Calculations on hexagonal Co1 Cu15 [P-6m2, no. 187] with HSE06 yield a formation energy of 0.0 eV per atom.